DFT results

Au1 Ba2 Co1 (space group R3m) by PBEsol+SOC → calculated E$_g$ 0.0 eV